Calculated properties

Compound & Case & Method & Remark & log10(k/s⁻¹) from the adsorbed state at 100 °C & log10(k/s⁻¹) from the adsorbed state at 200 °C & log10(k/s⁻¹) from the adsorbed state at 300 °C & log10(k/s⁻¹) from the adsorbed state at 400 °C \\
\hline
α-cristobalite SiO$_{2}$(101) at a hydroxyl coverage of 4.9 nm⁻² (one OH per silanol Si) & reaction O-Ga(NMe2)2* + H2O → O-Ga(NMe2)(OH)* + HNMe2 (co-reactant's ligand exchange; following O-H* + Ga(NMe2)3 → O-Ga(NMe2)2* + HNMe2; the grafted Ga is bonded to one O and one OH of the surface), slab area 1.63 nm² per cell & transition-state theory on HSE06-D3(BJ)//r²SCAN+rVV10 with a ωB97M-V cluster correction & r2SCAN+rVV10 missed its lab check on barriers; a barrierless path may exist; the products lie above the transition state & 9.7 & 10.3 & 10.7 & 11.0 \\